Computed values

CdMoF6 [R-3] by r2SCAN+U -> VB effective density of states at room temperature 1.2e+21 per cm³, spacing between the uppermost valence band and the next one of like spin 0.00 eV, energy separation between the spin-up and spin-down valence-band maxima 2.66 eV
ZrMn2CP [Cmcm] by DFT-r2SCAN -> electric field gradient V_zz at Zr 9.23 ×10²¹ V/m², Zr quadrupolar asymmetry parameter η_Q 0.15, magnitude of the Zr quadrupole coupling constant 39.3 MHz, max. NQR freq. (Zr) 11.7 MHz, electric field gradient V_zz at Mn -4.01 ×10²¹ V/m², Mn quadrupolar asymmetry parameter η_Q 0.26
YInSn [Cmcm] by DFT-r2SCAN -> shear modulus μ 34.8 GPa, Young's modulus E 87.6 GPa, Poisson's ratio ν 0.26, calculated density 6.85 g/cm³, bulk modulus 59.4 GPa, universal anisotropy index A^U 0.95
C14H14B2N2NiO8S4 [P-1] by r2SCAN+rVV10 -> average QTAIM charge of S -0.14 e